First-principles data

- monoclinic ZrO₂ [P2₁/c], (V_O + Mg_Zr) complex, charge +1, spin 1/2, on the O site with 3 Zr at a mean 2.09 Å, about C1 symmetry, nucleus: Zr with 7 O at 2.09 to 2.34 Å, 3.9 Å from the atom with the most spin: PBEsol on HSE06 geometries (remark: this charge is never the stable one; the isotropic part is numerically unsure by about 3 MHz; the isotropic part lacks core polarization) ⁹¹Zr isotropic hyperfine coupling constant 2.01 MHz